Calculated properties

According to DFT (r2SCAN), the (311) surface of Mg6MnO8 [Fm-3m] (remark: may be polar) has a γ_surf of 2.15 J/m2. According to DFT (r2SCAN), the (01-12) surface of Cd2SiO4 [R-3] (remark: perhaps lowered by a distortion) has a γ_surf of 0.83 J/m2. At the r2SCAN+rVV10 level, the (101) surface of CuCd2GaTe4 [I-42m] shows a γ_surf of 0.49 J/m2. According to DFT (PBEsol), the (10-12) surface of Hf2CAs [P63/mmc, no. 194] has a γ_surf of 2.02 J/m2. At the DFT (r2SCAN) level, the (110) surface of GaTi8Nb8Sb7O48 [P1, no. 1] shows a γ_surf of 0.87 J/m2. According to DFT (r2SCAN), the (20-21) surface of HfZr2 intermetallic [P6/mmm, no. 191] has a γ_surf of 1.95 J/m2. According to DFT (r2SCAN), the (100) surface of calcium iridium oxide Ca4Ir6O19 [I23, no. 197] has a γ_surf of 0.98 J/m2. According to DFT (r2SCAN), the (110) surface of FeGe2 [I4/mcm] has a γ_surf of 1.11 J/m2. At the DFT (r2SCAN) level, the (20-21) surface of yttrium gold oxide YAuO2 [P63/mmc, no. 194] (remark: may be polar) shows a γ_surf of 1.04 J/m2. According to DFT (r2SCAN), the (001) surface of barium iridium oxide Ba7Ir6O19 [C2/m, no. 12] has a γ_surf of 0.59 J/m2. According to DFT (r2SCAN), the (331) surface of gallium aluminum phosphide GaAl3P4 [P-43m, no. 215] (remark: may be polar) has a γ_surf of 1.28 J/m2. At the r2SCAN+rVV10 level, the (101) surface of potassium copper zinc telluride KCuZnTe2 [I-4m2, no. 119] (remark: may be polar) shows a γ_surf of 0.41 J/m2. According to DFT (r2SCAN), the (011) surface of zirconium tungsten silicide Zr2W3Si4 [Pnma, no. 62] has a γ_surf of 2.11 J/m2. At the DFT (r2SCAN) level, the (10-17) surface of LiNbO3-type ZnGeO3 [R3c, no. 161] shows a γ_surf of 1.33 J/m2. At the DFT (r2SCAN) level, the (321) surface of Hf3Ru4In [Im-3m] shows a γ_surf of 2.57 J/m2. At the r2SCAN+D4 level, the (10-14) surface of Bi2GeSe4 [R3m, no. 160] (remark: may be polar) shows a γ_surf of 0.46 J/m2.